Sc₂MgB₆ in #65; r2SCAN; magnetic moment: 0.00 μB/atom
Na₂Sr₂N in #164; r2SCAN; magnetic moment: 0.00 μB/atom
Co₃BeSi₄ in #160; isotropic Eliashberg theory in r2SCAN; superconducting temperature by isotropic Eliashberg theory in r2SCAN: 4.0 K
B8 magnesium telluride, bands: hse06, direction: fastest, kelvin: 300, field: 100, length: 50; ensemble Monte Carlo (on r2SCAN's valleys corrected by HSE06) (remark: with couplings borrowed from higher states); mean velocity of electrons over their first 50 nm at 100 kV/cm: 1.52 10⁷ cm/s; electron mobility along the field by Monte Carlo: 230 cm²/(V s)
InSn4Sb7 in P21/m; r2SCAN+rVV10; ratio of the second-greatest to the greatest of the three principal plasma energies: 0.96; share of sunlight that a flat surface absorbs: 16 %; transmittance of daylight through a film 10 nm thick: 14 %; plasmonic quality −ε1/ε2 at 633 nm: 1.49; reflectance at 633 nm: 84 %; contrast of the reflectance between polarisations at 633 nm: 2 points
Ra₃AlN₃ in #14; revTPSS; volume: 21.2 Å³/atom
Ho5Al4 in P63/mcm; PBEsol; energy to lift an f electron into the empty bands, in the Hubbard-I limit: 4.8 eV
calcium metavanadate in #67, temperature: 300; Boltzmann equation in PET-MAD, on a structure that the potential relaxed and DFT didn't; share of the lattice thermal conductivity that is tunnelling between modes at 300 K by the Boltzmann equation in a learned potential: 28.20 %; share of the heat-carrying phonons' scattering that is by four-phonon collisions at 300 K by the Boltzmann equation in a learned potential: 17.3 %; free path beyond which half of the heat is carried at 300 K by the Boltzmann equation in a learned potential: 7.8 nm; lattice thermal conductivity along a at 300 K by the Boltzmann equation in a learned potential: 1.37 W/(m K); lattice thermal conductivity along b at 300 K by the Boltzmann equation in a learned potential: 1.91 W/(m K); lattice thermal conductivity along c at 300 K by the Boltzmann equation in a learned potential: 1.55 W/(m K)
luberoite (Pt₅Se₄), (102̄) face; r2SCAN; work function: 5.24 eV
BeSnP₂ in #115; r2SCAN; theoretical band gap: 0.75 eV
LiIn3GaP3TeS in P2; r2SCAN+rVV10; density: 4.51 g/cm³; energy above competing phases: 22 meV/atom; cohesive energy: 3.48 eV/atom
LiPtTe₂ in #164; r2SCAN+rVV10; shear modulus: 19 GPa; Young's modulus: 49 GPa
Sc₉Ti₃Mo₈Ge₄Si₁₂ in #6; r2SCAN; formation energy: -0.74 eV/atom
Ge₂SbAsSe₂ in #156; r2SCAN+rVV10; density: 5.70 g/cm³; energy above competing phases: 51 meV/atom; cohesive energy: 3.36 eV/atom; states at Fermi level: 0.05 per eV per atom
(NOF2)(BF4) in P1; the Bethe-Salpeter equation for an X-ray absorption spectrum (on r2SCAN's bands); cross-section at the first peak of the O K edge by the Bethe-Salpeter equation: 5.09 Mb
K3VO4 in P213, (100) surface; r2SCAN+rVV10; surface energy: 0.49 J/m2